DFT results

CsBr2F [P4mm] was studied in r2SCAN+rVV10, where its magnetic moment equals 0.00 μB per atom.
Ra2SrHf3O9 [P2_1/c] was studied in r2SCAN, where its magnetic moment equals 0.00 μB per atom.
RaAgAu [I4_1md] was studied in r2SCAN, where its magnetic moment equals 0.00 μB per atom.
Within r2SCAN+rVV10, Bi3O2SI3 [P4mm] is found to have a magnetic moment of 0.00 μB per atom.
Within r2SCAN+rVV10, TaMoS4 [Pm] is found to have a magnetic moment of 0.00 μB per atom.
Within r2SCAN, CaAl2O4 [P2_1/c] is found to have a magnetic moment of 0.00 μB per atom.
Gd2Re2B2C [C2/m] was studied in r2SCAN (remark: the magnetic order is undecided), where its magnetic moment equals 0.00 μB per atom.
Within r2SCAN, KTaS2 [R-3m] is found to have a magnetic moment of 0.00 μB per atom.
CdSiSe2S [C2/m] was studied in r2SCAN, where its magnetic moment equals 0.00 μB per atom.
Within r2SCAN, TlPbSe2 [Cmmm] is found to have a magnetic moment of 0.00 μB per atom.
CaRe2Si2 [I4/mmm] was studied in PBEsol, where its magnetic moment equals 0.00 μB per atom.
Na4AuCd [I422] was studied in PBEsol, where its magnetic moment equals 0.00 μB per atom.
Within r2SCAN, Pb2(BO3)F [P1] is found to have a magnetic moment of 0.00 μB per atom.
Within r2SCAN+rVV10, AcPo [Fm-3m] is found to have a magnetic moment of 0.00 μB per atom.
Within r2SCAN, Co2NiBe3 [Cmcm] is found to have a magnetic moment of 0.00 μB per atom.
KPt4P2 [Cmmm] was studied in r2SCAN, where its magnetic moment equals 0.00 μB per atom.